{"formula": "a-InGaZnO4 (cooling rate 270 K/ps)", "case": "In atom (bonded to 5 O; 3.17 Å from the defect) at interstitial H (charge -1; as a hydroxyl; nearest metals Zn at 2.1 Å, Ga at 2.3 Å, Ga at 2.5 Å, In at 2.9 Å and In at 3.2 Å)", "xc": "r²SCAN", "remark": "not checked against measurements; a learned potential made the glass; metals trap two of the electrons, and in HSE06 such forms are almost never as stable as charge +1; includes a lasting rearrangement of the glass; without the cell's charged background, about 0.2 eV higher per unit of positive charge; with the core hole its sign may differ", "initial-state In 1s core-level binding energy shift relative to the In average in the defect-free film [eV]": -0.04, "initial-state indium 1s core-electron binding energy minus that of the same atom without the defect [eV]": -0.10}